Simulation summary

compound & system & theory & remark & result \\
\hline
isolated K⁰–Ta⁰ atom pair & lowest electronic state found, head-on collision, by centre-of-mass energy & scalar-relativistic ωB97M-V & not checked against measurements; lacks spin-orbit coupling, which matters here & distance of closest approach (at 1 eV) 2.304 Å; distance of closest approach (at 3 eV) 2.006 Å; distance of closest approach (at 10 eV) 1.677 Å; distance of closest approach (at 30 eV) 1.392 Å; distance of closest approach (at 100 eV) 1.089 Å \\
isolated Be⁰–Co⁰ atom pair & lowest electronic state found, head-on collision, by centre-of-mass energy & scalar-relativistic CCSD(T) & not checked against measurements & distance of closest approach (at 10 eV) 1.096 Å; distance of closest approach (at 30 eV) 0.870 Å; distance of closest approach (at 100 eV) 0.652 Å; distance of closest approach (at 300 eV) 0.4624 Å; distance of closest approach (at 1000 eV) 0.2896 Å; distance of closest approach (at 3000 eV) 0.175 Å \\
isolated Co⁰–Ru⁰ atom pair & lowest electronic state found, head-on collision, by centre-of-mass energy & scalar-relativistic MP2 & not checked against measurements & distance of closest approach (at 1000 eV) 0.601 Å; distance of closest approach (at 3000 eV) 0.4253 Å \\
an isolated pair of neutral Mn and Zn atoms & lowest electronic state found, head-on collision, by centre-of-mass energy & scalar-relativistic r²SCAN & not checked against measurements & distance of closest approach (at 1 eV) 2.072 Å; distance of closest approach (at 3 eV) 1.811 Å; distance of closest approach (at 10 eV) 1.520 Å; distance of closest approach (at 30 eV) 1.250 Å; distance of closest approach (at 100 eV) 0.973 Å; distance of closest approach (at 300 eV) 0.739 Å \\
isolated P⁰–Ge⁰ atom pair & lowest electronic state found, head-on collision, by centre-of-mass energy & scalar-relativistic MP2 & not checked against measurements & distance of closest approach (at 1 eV) 1.616 Å; distance of closest approach (at 3 eV) 1.550 Å; distance of closest approach (at 10 eV) 1.407 Å; distance of closest approach (at 30 eV) 1.203 Å; distance of closest approach (at 100 eV) 0.927 Å; distance of closest approach (at 300 eV) 0.702 Å \\
an isolated pair of neutral Si and P atoms & lowest electronic state found, head-on collision, by centre-of-mass energy & scalar-relativistic ωB97M-V & not checked against measurements & distance of closest approach (at 1 eV) 1.549 Å; distance of closest approach (at 3 eV) 1.491 Å; distance of closest approach (at 10 eV) 1.357 Å; distance of closest approach (at 30 eV) 1.153 Å; distance of closest approach (at 100 eV) 0.855 Å; distance of closest approach (at 300 eV) 0.615 Å \\
isolated S⁰–Bi⁰ atom pair & lowest electronic state found, head-on collision, by centre-of-mass energy & scalar-relativistic ωB97M-V & not checked against measurements; lacks spin-orbit coupling, which matters here & distance of closest approach (at 1 eV) 1.837 Å; distance of closest approach (at 3 eV) 1.769 Å; distance of closest approach (at 10 eV) 1.622 Å; distance of closest approach (at 30 eV) 1.411 Å; distance of closest approach (at 100 eV) 1.122 Å \\
isolated Pd⁰–W⁰ atom pair & lowest electronic state found, head-on collision, by centre-of-mass energy & scalar-relativistic ωB97M-V & not checked against measurements; lacks spin-orbit coupling, which matters here & distance of closest approach (at 1 eV) 1.908 Å; distance of closest approach (at 3 eV) 1.808 Å; distance of closest approach (at 10 eV) 1.629 Å; distance of closest approach (at 30 eV) 1.420 Å; distance of closest approach (at 100 eV) 1.176 Å \\
isolated He⁰–Zr⁰ atom pair & lowest electronic state found, head-on collision, by centre-of-mass energy & scalar-relativistic CCSD(T) & not checked against measurements & distance of closest approach (at 1 eV) 1.731 Å; distance of closest approach (at 3 eV) 1.454 Å; distance of closest approach (at 10 eV) 1.178 Å; distance of closest approach (at 30 eV) 0.913 Å; distance of closest approach (at 100 eV) 0.642 Å; distance of closest approach (at 300 eV) 0.4413 Å \\
isolated Si⁰–Zn⁰ atom pair & lowest electronic state found, head-on collision, by centre-of-mass energy & scalar-relativistic LDA & not checked against measurements & distance of closest approach (at 1 eV) 1.743 Å; distance of closest approach (at 3 eV) 1.624 Å; distance of closest approach (at 10 eV) 1.409 Å; distance of closest approach (at 30 eV) 1.158 Å; distance of closest approach (at 100 eV) 0.891 Å; distance of closest approach (at 300 eV) 0.684 Å \\
an isolated pair of neutral He and Re atoms & lowest electronic state found, head-on collision, by centre-of-mass energy & scalar-relativistic PBE0 & not checked against measurements & distance of closest approach (at 300 eV) 0.4735 Å; distance of closest approach (at 1000 eV) 0.299 Å; distance of closest approach (at 3000 eV) 0.1836 Å \\
isolated Fe⁰–Hg⁰ atom pair & lowest electronic state found, head-on collision, by centre-of-mass energy & scalar-relativistic r²SCAN & not checked against measurements & distance of closest approach (at 1 eV) 2.110 Å; distance of closest approach (at 3 eV) 1.929 Å; distance of closest approach (at 10 eV) 1.680 Å; distance of closest approach (at 30 eV) 1.422 Å; distance of closest approach (at 100 eV) 1.126 Å; distance of closest approach (at 300 eV) 0.880 Å \\
isolated Zn⁰–Mo⁰ atom pair & lowest electronic state found, head-on collision, by centre-of-mass energy & scalar-relativistic MP2 & not checked against measurements & distance of closest approach (at 1000 eV) 0.609 Å; distance of closest approach (at 3000 eV) 0.4329 Å \\
isolated K⁰–Fe⁰ atom pair & lowest electronic state found, head-on collision, by centre-of-mass energy & scalar-relativistic MP2 & not checked against measurements; far from CCSD(T), as second order isn't enough & distance of closest approach (at 10 eV) 1.417 Å; distance of closest approach (at 30 eV) 1.165 Å \\
isolated V⁰–La⁰ atom pair & lowest electronic state found, head-on collision, by centre-of-mass energy & scalar-relativistic MP2 & not checked against measurements; less sure, as one determinant describes the pair poorly; far from CCSD(T), as second order isn't enough & distance of closest approach (at 1 eV) 1.688 Å; distance of closest approach (at 3 eV) 1.637 Å \\
isolated Fe⁰–I⁰ atom pair & lowest electronic state found, head-on collision, by centre-of-mass energy & scalar-relativistic r²SCAN & not checked against measurements & distance of closest approach (at 1000 eV) 0.621 Å; distance of closest approach (at 3000 eV) 0.4459 Å \\
isolated Cu⁰–Ru⁰ atom pair & lowest electronic state found, head-on collision, by centre-of-mass energy & scalar-relativistic Hartree-Fock & not checked against measurements & distance of closest approach (at 1000 eV) 0.607 Å; distance of closest approach (at 3000 eV) 0.4339 Å \\
an isolated pair of neutral Y and Pd atoms & lowest electronic state found, head-on collision, by centre-of-mass energy & scalar-relativistic CCSD(T) & not checked against measurements & distance of closest approach (at 1000 eV) 0.676 Å; distance of closest approach (at 3000 eV) 0.4783 Å \\
isolated Rb⁰–Ba⁰ atom pair & lowest electronic state found, head-on collision, by centre-of-mass energy & scalar-relativistic r²SCAN & not checked against measurements & distance of closest approach (at 1000 eV) 0.701 Å; distance of closest approach (at 3000 eV) 0.4947 Å \\
isolated B⁰–Cu⁰ atom pair & lowest electronic state found, head-on collision, by centre-of-mass energy & scalar-relativistic Hartree-Fock & not checked against measurements & distance of closest approach (at 1000 eV) 0.3216 Å; distance of closest approach (at 3000 eV) 0.1981 Å \\
isolated B⁰–Au⁰ atom pair & lowest electronic state found, head-on collision, by centre-of-mass energy & scalar-relativistic LDA & not checked against measurements & distance of closest approach (at 1000 eV) 0.4264 Å; distance of closest approach (at 3000 eV) 0.2792 Å \\
isolated Ag⁰–Te⁰ atom pair & lowest electronic state found, head-on collision, by centre-of-mass energy & scalar-relativistic ωB97M-V & not checked against measurements & distance of closest approach (at 1 eV) 2.008 Å; distance of closest approach (at 3 eV) 1.909 Å; distance of closest approach (at 10 eV) 1.721 Å; distance of closest approach (at 30 eV) 1.497 Å; distance of closest approach (at 100 eV) 1.229 Å; distance of closest approach (at 300 eV) 0.984 Å \\
isolated Ar⁰–Re⁰ atom pair & lowest electronic state found, head-on collision, by centre-of-mass energy & scalar-relativistic PBE0 & not checked against measurements; lacks spin-orbit coupling, which matters here & distance of closest approach (at 1 eV) 2.420 Å; distance of closest approach (at 3 eV) 2.025 Å; distance of closest approach (at 10 eV) 1.666 Å; distance of closest approach (at 30 eV) 1.376 Å; distance of closest approach (at 100 eV) 1.080 Å \\
isolated Ni⁰–Cd⁰ atom pair & lowest electronic state found, head-on collision, by centre-of-mass energy & scalar-relativistic LDA & not checked against measurements & distance of closest approach (at 1000 eV) 0.612 Å; distance of closest approach (at 3000 eV) 0.4415 Å \\
isolated He⁰–W⁰ atom pair & lowest electronic state found, head-on collision, by centre-of-mass energy & scalar-relativistic MP2 & not checked against measurements & distance of closest approach (at 300 eV) 0.4709 Å; distance of closest approach (at 1000 eV) 0.2973 Å; distance of closest approach (at 3000 eV) 0.1829 Å \\
isolated Fe⁰–Sr⁰ atom pair & lowest electronic state found, head-on collision, by centre-of-mass energy & scalar-relativistic MP2 & not checked against measurements; far from CCSD(T), as second order isn't enough & distance of closest approach (at 10 eV) 1.392 Å; distance of closest approach (at 30 eV) 1.228 Å \\
an isolated pair of neutral C and Y atoms & lowest electronic state found, head-on collision, by centre-of-mass energy & scalar-relativistic LDA & not checked against measurements & distance of closest approach (at 1 eV) 1.373 Å; distance of closest approach (at 3 eV) 1.319 Å; distance of closest approach (at 10 eV) 1.196 Å; distance of closest approach (at 30 eV) 1.029 Å; distance of closest approach (at 100 eV) 0.812 Å; distance of closest approach (at 300 eV) 0.601 Å \\
isolated B⁰–Al⁰ atom pair & lowest electronic state found, head-on collision, by centre-of-mass energy & scalar-relativistic CCSD(T) & not checked against measurements & distance of closest approach (at 1000 eV) 0.259 Å; distance of closest approach (at 3000 eV) 0.1388 Å \\
isolated Cs⁰–Pt⁰ atom pair & lowest electronic state found, head-on collision, by centre-of-mass energy & scalar-relativistic MP2 & not checked against measurements; lacks spin-orbit coupling, which matters here & distance of closest approach (at 1 eV) 1.937 Å; distance of closest approach (at 3 eV) 1.867 Å; distance of closest approach (at 10 eV) 1.719 Å; distance of closest approach (at 30 eV) 1.524 Å; distance of closest approach (at 100 eV) 1.270 Å \\
isolated Cu⁰–Pt⁰ atom pair & lowest electronic state found, head-on collision, by centre-of-mass energy & scalar-relativistic LDA & not checked against measurements; lacks spin-orbit coupling, which matters here & distance of closest approach (at 1 eV) 1.716 Å; distance of closest approach (at 3 eV) 1.655 Å; distance of closest approach (at 10 eV) 1.520 Å; distance of closest approach (at 30 eV) 1.335 Å; distance of closest approach (at 100 eV) 1.096 Å \\
isolated K⁰–Os⁰ atom pair & lowest electronic state found, head-on collision, by centre-of-mass energy & scalar-relativistic r²SCAN & not checked against measurements; lacks spin-orbit coupling, which matters here & distance of closest approach (at 1 eV) 2.019 Å; distance of closest approach (at 3 eV) 1.822 Å; distance of closest approach (at 10 eV) 1.576 Å; distance of closest approach (at 30 eV) 1.345 Å; distance of closest approach (at 100 eV) 1.073 Å \\
isolated Ir⁰–Tl⁰ atom pair & lowest electronic state found, head-on collision, by centre-of-mass energy & scalar-relativistic ωB97M-V & not checked against measurements; lacks spin-orbit coupling, which matters here & distance of closest approach (at 1 eV) 2.062 Å; distance of closest approach (at 3 eV) 1.968 Å; distance of closest approach (at 10 eV) 1.795 Å; distance of closest approach (at 30 eV) 1.567 Å; distance of closest approach (at 100 eV) 1.293 Å \\